Simulation summary

[AM05] Sc₄HgP₄Te (R3m, no. 160) (remark: doubtful: it includes the strain energy of another functional's geometry): ΔE_f = -1.0 eV per atom
[hybrid DFT (HSE06)] BiCd₂AcO₆ (R3, no. 146), -3.6% biaxial strain in the (0001) plane: computed direct band gap = 2.461 eV, hole conductivity effective mass (directional harmonic mean) = 3.213 mₑ, E_strained − E_unstrained = 29.94 meV/atom, mean in-plane normal stress in the tension-positive convention = -8.535 GPa
[HISS] C₁₆H₈Br₂As₂O₂ (P2₁/c, no. 14) (remark: doubtful: the cells may differ in a second way, such as a distortion that only some of them made, so their differences needn't come from the stated change): computed direct band gap = 1.320 eV, hole conductivity effective mass (directional harmonic mean) = 0.577 mₑ
[WC] Ir₄B (R3̄m, no. 166), on the lattice of Pt4B: density of states within about 0.2 eV of the Fermi energy = 1.000 states/eV per atom